At the r²SCAN level, TiSi2 (Fddd) (C54 structure, axes b < a < c, in biaxial tension in (100), equal strains in the plane, free along its normal) shows a M_biaxial (small-strain limit) of 467 GPa.

According to r²SCAN, C (Fd-3m) (under equibiaxial tensile strain in the (111) plane, relaxed along the normal) has a M_biaxial (small-strain limit) of 1294 GPa.

At the r²SCAN level, Rh (Fm-3m) (under equibiaxial tensile strain in the (111) plane, relaxed along the normal) shows a M_biaxial (small-strain limit) of 613 GPa.

At the r²SCAN level, Al2O3 (R-3c) (corundum structure, equibiaxial tensile strain in the (0001) plane, out-of-plane stress relaxed) shows a M_biaxial (small-strain limit) of 612 GPa.

According to r²SCAN, Ta (Im-3m) (under equibiaxial tensile strain in the (111) plane, relaxed along the normal) has a M_biaxial (small-strain limit) of 296 GPa.

At the r²SCAN level, Si (Fd-3m) (under equibiaxial tensile strain in the (100) plane, relaxed along the normal) shows a M_biaxial (small-strain limit) of 185 GPa.

At the r²SCAN level, Ru (P6_3/mmc) (under equibiaxial tensile strain in the (0001) plane, relaxed along the normal) shows a M_biaxial (small-strain limit) of 696 GPa.

According to r²SCAN, CoSi2 (Fm-3m) (CaF2-type, (111) biaxial tension, equal in-plane strains, zero out-of-plane normal stress) has a M_biaxial (small-strain limit) of 367 GPa.